Computed values

reaction Zr(CH3CH(CH2)CH3)F3* + H* → ZrF3* + CH3CH(CH3)CH3* on Al-terminated D023-ZrAl3(110) by rev-vdW-DF2 => transition-state Zr–C bond length for the bond being broken 2.41 Å, C-H bond length in the transition state (forming bond) 1.61 Å, ν_imag of the transition state (magnitude, slab frozen) 922 cm^-1, net atomic Bader charges summed over the adsorbate in the transition state -1.16 e, zero-point energy contribution to the forward activation barrier -0.03 eV